DFT results

Ni₆BSi₂ (P31m, #157), neutral boron-on-nickel antisite (B_Ni) (12-fold site), simulation box of 27 atoms / r2SCAN meta-GGA / greatest distance moved by any host atom 0.397 Å
Hf₄Bi₂AsP (P-3m1, #164), neutral native phosphorus interstitial (Pᵢ), simulation box of 32 atoms / LAK / DOS near EF (about ±0.4 eV) 0.320 states/eV per atom